First-principles data

When ThSiC$_{2}$(310) surface [I$\bar{4}$2d] is calculated with DFT-r2SCAN, the surface energy is 1.37 J/m^2.

When Al$_{3}$VO$_{6}$(11$\bar{1}$) surface [P$\bar{1}$] is calculated with r2SCAN+U, the surface energy is 1.70 J/m^2.

When the (010) surface of ScBO3 [C2/c] is calculated with DFT-r2SCAN, the surface energy is 0.90 J/m^2.

When the (100) surface of Ba6Hf5TiO18 [Amm2] is calculated with DFT-r2SCAN, the surface energy is 1.16 J/m^2.

When the (310) surface of Nb35ReN18 [Cm] is calculated with DFT-r2SCAN, the surface energy is 2.77 J/m^2.

When Re$_{3}$Co(0001) surface [R$\bar{3}$m] is calculated with DFT-r2SCAN, the surface energy is 2.79 J/m^2.

We ran DFT-r2SCAN on Sc$_{2}$HfN$_{3}$(01$\bar{1}$2) surface [P$\bar{3}$m1] and found that its surface energy is 1.52 J/m^2.

When the (001) surface of Ir6BeZnGa4 [P4mm] is calculated with DFT-r2SCAN, the surface energy is 1.85 J/m^2.